Computed values

orthorhombic V12Ge3P in Pmmm, orthorhombic | r2SCAN | ħω_p: 2.89 eV | vF,rms: 1.81 ×10⁵ m/s | resistivity–mean free path product (ρλ): 12.4 ×10⁻¹⁶ Ω m² | minimum plasma energy ħω_p: 2.85 eV | largest intraband plasma frequency: 2.92 eV | figure of merit ρλ along the optimal transport axis: 11.9 ×10⁻¹⁶ Ω m²